r²SCAN run on Ga dangling bond with As, As, O back bonds plus an extra Br, near the interface of Al2O3 and cation-terminated In0.5Ga0.5As(001), distance into In0.5Ga0.5As from interface 1: 0.4 Å (upper cation-terminated (001) face of In0.5Ga0.5As, Al2O3 overlayer) (remark: one site in one model; shallow levels aren't counted; a lower structure may be missing) finished: stable charge state for EF from EV to EC in In0.5Ga0.5As = 0.00 e
r²SCAN run on an As vacancy near the interface of pseudomorphic In0.5Al0.5As on In0.5Ga0.5As(001), 6.6 Å into the In0.5Ga0.5As from interface 1, at a site bonded to 2 Ga + 2 In (remark: one site in one model; shallow levels aren't counted) finished: stable charge state for EF from EV to EC in In0.5Ga0.5As = 1 e
HSE06 run on interstitial H near the pseudomorphic In0.5Ga0.5As/InP(001) interface, 8.9 Å into In0.5Ga0.5As off interface 1, relaxed to 1 As bond(s) at charge +1 and to 1 Ga bond(s) at charge -1 (remark: one site in one model; shallow levels aren't counted) finished: stable charge state for EF from EV to EC in In0.5Ga0.5As = 1 e